Simulation summary

[r2SCAN+rVV10] BiSbTe₃ [No. 10]: barrier to sliding = 2.62 meV/Å², barrier to sliding, at the harder gap if there are two = 2.62 meV/Å²